Computed values

Compound	Case	Method	Remark	Result
periodic (111) heterostructure of alternating SrTiO3 and CaHfO3 perovskite layers	2 and 2 cation planes in turn, stress-free, space group R3	r2SCAN+rVV10	not checked against measurements	effective coordination number (ECoN) of Ca 5.9; greatest distance of any Ca atom from its ideal site 0.47 Å; average Ti bond length 1.953 Å; shortest nearest-neighbour bond length at Ti sites 1.874 Å; effective coordination number (ECoN) of Ti 5.6; greatest distance of any Ti atom from its ideal site 0.15 Å
polar orthorhombic (Pca21) Hf0.5Zr0.5O2 with Ca on 3.12% of the cation sites and compensating vacancies on 1.56% of the O sites	(001) film at +3% biaxial strain, one quasi-random Zr16Hf15CaO63 cell	r2SCAN+rVV10	-	Ca effective coordination number 5.9; average bond length of Ca 2.332 Å; Hf effective coordination number 6.4; average bond length of Hf 2.138 Å; Zr effective coordination number 6.4; average bond length of Zr 2.155 Å
polar Pca2₁ ZrO2 containing Ca on 3.12% of cation sites together with compensating O-site vacancies on 1.56% of O sites	(111) film at +2% biaxial strain, one quasi-random Zr31CaO63 cell	r2SCAN+rVV10	-	Ca effective coordination number 6.0; average bond length of Ca 2.318 Å; Zr effective coordination number 6.5; average bond length of Zr 2.150 Å; O effective coordination number 3.3; average bond length of O 2.153 Å
polar Pca2₁ HfO2 containing Ca on 3.12% of cation sites together with compensating O-site vacancies on 1.56% of O sites	(001) film at 0% biaxial strain, one quasi-random Hf31CaO63 cell	r2SCAN+rVV10	-	Ca effective coordination number 5.9; average bond length of Ca 2.293 Å; Hf effective coordination number 6.7; average bond length of Hf 2.128 Å; O effective coordination number 3.4; average bond length of O 2.130 Å
polar Pca2₁ HfO2 containing Ca on 6.25% of cation sites together with compensating O-site vacancies on 3.12% of O sites	(001) film at +2% biaxial strain, one quasi-random Hf30Ca2O62 cell	r2SCAN+rVV10	-	Ca effective coordination number 5.9; average bond length of Ca 2.324 Å; Hf effective coordination number 6.4; average bond length of Hf 2.135 Å; O effective coordination number 3.3; average bond length of O 2.140 Å
antipolar orthorhombic Pbca ZrO2 with a calcium cation fraction of 3.12% and a compensating oxygen-vacancy concentration of 1.56% of O sites	stress-free, one quasi-random Zr31CaO63 cell	r2SCAN+rVV10	-	Ca effective coordination number 6.0; average bond length of Ca 2.306 Å; Zr effective coordination number 6.7; average bond length of Zr 2.146 Å; O effective coordination number 3.4; average bond length of O 2.146 Å
vacancy-compensated Ca-doped Hf0.25Zr0.75O2 (monoclinic, P21/c) with 3.12% Ca on cation sites and 1.56% vacancies on O sites	stress-free, one quasi-random Zr24Hf7CaO63 cell	r2SCAN+rVV10	-	Ca effective coordination number 5.9; average bond length of Ca 2.272 Å; Zr effective coordination number 6.6; average bond length of Zr 2.138 Å; Hf effective coordination number 6.7; average bond length of Hf 2.130 Å